1. Co₂BeSi (Fm-3m), (1 1 1) slab: r2SCAN specific surface energy 2.98 J/m^2
2. NaCdBS₃ (Cc): r²SCAN+rVV10 E_f -0.85 eV per atom
3. NiTiSi₂O₇ (P1): r²SCAN+U mass density 3.85 g/cm³, energy above the convex hull of competing phases 34 meV atom⁻¹
4. BaC₆F (P6₃/mmc): r2SCAN E_f -0.84 eV per atom
5. Li2Zr2N3 (R-3m): r²SCAN+rVV10 incompressibility 172 GPa
6. TiTa₄N₆ (P6₃22), (11-23) slab: r2SCAN specific surface energy 2.51 J/m^2
7. HgAl2SiSb4 (I-4): r2SCAN incompressibility 54 GPa
8. Ti5V2O13 (P-1): r²SCAN+U E_f -3.09 eV per atom
9. ordered FeSe₁.₅S₀.₅ (P2₁), (0 0 1) slab, NM calculation: r²SCAN+rVV10 specific surface energy 1.37 J/m^2
10. Sc2Pt6Zn11 (R-3m): r2SCAN V/N 16.0 Å³ per atom
11. GdYCu₂O₄ (R-3m), temperature: 300: Boltzmann equation in the hybrid HSE06 average fractional linewidth Γ/ω at T = 300 K from the HSE06 phonon BTE 1.90 %, wave-like tunneling fraction of κL at 300 K from the Boltzmann transport equation with HSE06 0.85 %
12. Na₄AuO (Cmcm): r2SCAN optical transmission window width above the lowest-energy plasmon 0.00 eV, photon-energy span of the hyperbolic band 0.05 eV, C* 4, CIELAB lightness 54, a* -1, color coordinate b* 4
13. La₃IrBe₃B₂ (P-62m): r2SCAN mass density 6.93 g/cm³, energy above the convex hull of competing phases 299 meV atom⁻¹, cohesive energy per atom 4.90 eV per atom, density of states at the Fermi level 0.51 per eV per atom
14. Cs2TlCuSnTe4 (P212121): r2SCAN E_f -0.65 eV per atom
15. SrSnBi₂ (P4/mmm): r2SCAN E_f -0.42 eV per atom
16. YCoC₂ (Amm2): r2SCAN incompressibility 179 GPa
17. Hg2AsP3 (Pc), temperature: 600, bands: hse06, carriers: holes, doping: 19: strained cells' levels (r²SCAN, without spin-orbit coupling) hole deformation potential 2.1 eV
18. Lu₃ScSi₄O₁₄ (P2): HSE06 computed fundamental gap including spin–orbit effects 6.56 eV, mass density 5.55 g/cm³, energy above the convex hull of competing phases 2 meV atom⁻¹
19. Na₆LaSb₃ (R-3m), temperature: 900, bands: hse06, carriers: electrons, doping: 19: r²SCAN's bands fitted to HSE06's (with spin-orbit coupling) HSE06 band gap of the underlying bands, including spin–orbit coupling 0.93 eV
20. La5V2O12 (C2): r²SCAN+U mean free path at which the normalized cumulative κph reaches 0.5 at 300 K in r²SCAN+U BTE calculations 17.4 nm, relative weight of four-phonon processes in the scattering of heat-conducting phonons at 300 K (r2SCAN+U Boltzmann transport) 18.5 %
21. Li₂CaTiO₄ (I-42m): HSE06 total magnetic moment per atom 0.00 μB/atom
22. ordered BeSe₀.₅S₀.₅ (I-42d): HSE06 computed energy band gap 3.68 eV
23. WB2S4 (R-3m), (0001) surface: r²SCAN+rVV10 ionization energy 5.40 eV
24. Ag₅Sb₂ (R-3m): rev-vdW-DF2 E_f 0.10 eV per atom